{"formula": "Zr2Cr3B14", "sg": "P-6m2", "xc": "r2SCAN", "formation enthalpy [eV/atom]": -0.4}
{"formula": "VIrBe", "sg": "No. 62", "xc": "r2SCAN", "formation enthalpy [eV/atom]": -0.5}
{"formula": "LiCoMn2O6", "sg": "R3", "xc": "r2SCAN+U", "formation enthalpy [eV/atom]": -1.8}
{"formula": "Rb₃CdF₅", "sg": "No. 123", "xc": "r2SCAN", "formation enthalpy [eV/atom]": -2.8}
{"formula": "LiMnScSe₃", "sg": "No. 182", "xc": "r2SCAN+rVV10", "formation enthalpy [eV/atom]": -1.5}
{"formula": "Sr₂FeRuO₆", "sg": "No. 2", "xc": "r2SCAN", "formation enthalpy [eV/atom]": -2.2}
{"formula": "Na₈La₂O₇", "sg": "No. 166", "xc": "r2SCAN", "formation enthalpy [eV/atom]": -2.0}
{"formula": "CdGaAlTe4", "sg": "I-4", "xc": "r2SCAN+rVV10", "formation enthalpy [eV/atom]": -0.5}
{"formula": "Co₄NiPd", "sg": "No. 38", "xc": "r2SCAN", "formation enthalpy [eV/atom]": 0.0}
{"formula": "scheelite-type YbVO₄", "xc": "r2SCAN", "formation enthalpy [eV/atom]": -3.1}
{"formula": "CaU₂N₄", "sg": "No. 166", "xc": "r2SCAN", "formation enthalpy [eV/atom]": -1.6}
{"formula": "FeMoCl₆", "sg": "No. 9", "xc": "r2SCAN+rVV10", "formation enthalpy [eV/atom]": -1.2}
{"formula": "Cu₂AsTe", "sg": "No. 25", "xc": "r2SCAN", "formation enthalpy [eV/atom]": 0.1}
{"formula": "Nb2PtC", "sg": "P63/mmc", "xc": "r2SCAN", "formation enthalpy [eV/atom]": -0.6}
{"formula": "KLa(CO₃)₂", "sg": "No. 26", "xc": "PBE", "formation enthalpy [eV/atom]": -2.2}
{"formula": "S₂O₃F₄", "sg": "No. 2", "xc": "r2SCAN+D4", "formation enthalpy [eV/atom]": -1.5}
{"formula": "BaPtGe₃", "sg": "No. 107", "xc": "PBE", "formation enthalpy [eV/atom]": -0.7}
{"formula": "SrGa₃", "sg": "No. 63", "xc": "r2SCAN+rVV10", "formation enthalpy [eV/atom]": -0.5}
{"formula": "ZrCu", "sg": "No. 221", "xc": "r2SCAN", "formation enthalpy [eV/atom]": -0.1}
{"formula": "K₂Ca₂CuO₂(CO₃)₂", "sg": "No. 68", "xc": "r2SCAN", "formation enthalpy [eV/atom]": -2.1}
{"formula": "CsSnI₃", "sg": "No. 12", "xc": "r2SCAN+rVV10", "formation enthalpy [eV/atom]": -1.0}
{"formula": "BH3", "sg": "P63/m", "xc": "r2SCAN+rVV10", "formation enthalpy [eV/atom]": 0.2}
{"formula": "GdHfRu₆B₄", "sg": "No. 47", "xc": "r2SCAN", "formation enthalpy [eV/atom]": -0.5}
{"formula": "CsP₂O₄N", "sg": "No. 31", "xc": "r2SCAN", "formation enthalpy [eV/atom]": -2.0}
{"formula": "Y₆CoI₁₁", "sg": "No. 2", "xc": "r2SCAN+U+rVV10", "formation enthalpy [eV/atom]": -1.3}
{"formula": "CoTiO₂(OH)₃", "sg": "No. 1", "xc": "r2SCAN+rVV10", "formation enthalpy [eV/atom]": -1.8}
{"formula": "HfTiRu₂", "sg": "No. 123", "xc": "r2SCAN", "formation enthalpy [eV/atom]": -0.8}
{"formula": "NaRhSe₂", "sg": "No. 166", "xc": "r2SCAN", "formation enthalpy [eV/atom]": -0.8}
{"formula": "GeC₆F₃", "sg": "No. 1", "case": "spin-unpolarized", "xc": "r2SCAN+rVV10", "formation enthalpy [eV/atom]": -0.9}
{"formula": "LiAgIn₂Se₄", "sg": "No. 17", "xc": "r2SCAN+rVV10", "formation enthalpy [eV/atom]": -0.8}
{"formula": "CsNdS₂", "sg": "No. 194", "xc": "r2SCAN+rVV10", "formation enthalpy [eV/atom]": -2.1}
{"formula": "Na₂GeTeO₆", "sg": "No. 163", "xc": "HSE06", "formation enthalpy [eV/atom]": -1.6}